Within r2SCAN+rVV10, MnCl2 in R-3m (on the lattice of CoCl2) is found to have a compression modulus of 43 GPa. Experimentally, unstrained MnCl2 (R-3m) has a bulk modulus of 17.8 GPa.